transition-state theory on r²SCAN+rVV10 run on Si(111) with one F bonded to every outermost Si atom, etch step (*Si)3SiF + H(g) → (*Si)2SiHF + *Si• (H• breaking the Si-Si back bond), simulation cell with a 1.15 nm² cross-section parallel to the surface (remark: this method missed its lab check on barriers; semilocal DFT tends to lower or remove radicals' barriers; the saddle may be that of another motion) finished: log10 of the rate of crossing the barrier in s⁻¹ (from the gas at 1 Torr, per free site, 25 °C) = 5.5, log10 of the rate of crossing the barrier in s⁻¹ (from the gas at 1 Torr, per free site, 250 °C) = 5.4, log10 of the rate of crossing the barrier in s⁻¹ (from the gas at 1 Torr, per free site, 600 °C) = 5.4